[rSCAN] ScSbSeTe2, sheet, on the lattice of AsSbSeTe2: electron affinity = 4.25 eV
[r2SCAN meta-GGA] NiCl2, 2D form, both in-plane lattice constants changed by +2.4%: electron affinity = 5.07 eV
[GGA-PBE] WO2, 2D form: electron affinity = 5.08 eV
[vdW-DF2] CdNi2Cl6, sheet: electron affinity = 5.88 eV
[HSE06 hybrid DFT] WMoSe4, 2D form, both in-plane lattice constants changed by +0.5%: electron affinity = 3.58 eV
[HSE06@PBE] HfSSe, 2D form, both in-plane lattice constants changed by +2.4% (remark: doubtful): electron affinity = 4.53 eV
[HSE06@PBE] As2Se3, 2D form, uniaxial strain of -0.8% parallel to the shortest primitive vector: electron affinity = 3.48 eV
[GGA-PBEsol] Sb2Se3, 2D form: electron affinity = 4.45 eV
[HSE06@PBE] WSeTe, 2D form, uniaxial Δa/a_0 = +2.25% at fixed transverse dimensions, with a the shortest lattice vector (remark: doubtful): electron affinity = 3.60 eV
[PBE+D3(BJ)] GaTe, 2D form, both in-plane lattice constants changed by +0.75%: electron affinity = 3.82 eV
[LAK] InB2N3, 2D form, in-plane uniaxial ε = +3%, ⊥ shortest lattice translation: electron affinity = 1.86 eV
[GGA-PBE] SiP, sheet, on the lattice of GeP: electron affinity = 4.09 eV
[HSE06@PBE] WS2, sheet, +1% biaxial strain in its plane: electron affinity = 3.75 eV
[GGA-PBEsol] CoBrCl, 2D form, both in-plane lattice constants changed by +1.5%: electron affinity = 5.88 eV
[GGA-PBEsol] GeSSe, 2D form, in the SnSSe lattice (remark: doubtful): electron affinity = 6.22 eV
[HSE06@PBE] AlGa5Se6, 2D form, both in-plane lattice constants changed by -0.75% (remark: doubtful): electron affinity = 3.39 eV
[MS2] SnGeS2, 2D form, in the SnGeSe2 lattice: electron affinity = 3.77 eV
[GGA-PBE] ZrS2, sheet: electron affinity = 5.26 eV
[GGA-PBE] In6TeS2Se3, 2D form, both in-plane lattice constants changed by +2.4% (remark: doubtful): electron affinity = 4.68 eV
[r2SCAN meta-GGA] WTe2, 2D form, both in-plane lattice constants changed by -1%: electron affinity = 3.60 eV
[revTPSS] ScSbS3, 2D form: electron affinity = 4.27 eV
[GGA-PBE] HfNBr, 2D form: electron affinity = 4.05 eV
[HSEsol] PbTiCl3I3, 2D form, both in-plane lattice constants changed by -0.8%: electron affinity = 4.79 eV
[r2SCAN meta-GGA] VS2, 2D form, both in-plane lattice constants changed by +2.4% (remark: doubtful): electron affinity = 5.70 eV
[HSE06 hybrid DFT] CoNbS4, 2D form, uniaxial strain of +1.5% parallel to the shortest primitive vector (remark: doubtful: the step to a band edge, which was taken from another method's bands, may not hold here): electron affinity = 5.00 eV
[HSE06 hybrid DFT] As, 2D form, ε_yy = +3%, other strain components zero, y in-plane and ⊥ shortest lattice vector: electron affinity = 3.63 eV
[PW91] Mo3Se5S, 2D form, both in-plane lattice constants changed by +1.5% (remark: doubtful): electron affinity = 4.31 eV
[r2SCAN+rVV10] TiCl3, 2D form: electron affinity = 5.10 eV
[HSE06@PBE] SnPtSe4, 2D form: electron affinity = 4.45 eV
[GGA-PBEsol] HgGeS2, 2D form (remark: doubtful): electron affinity = 5.65 eV
[GGA-PBE] WMoO6, 2D form, both in-plane lattice constants changed by -0.75% (remark: doubtful): electron affinity = 6.84 eV
[HSE06 hybrid DFT] NiPO3, 2D form, in the TiPO3 lattice: electron affinity = 4.43 eV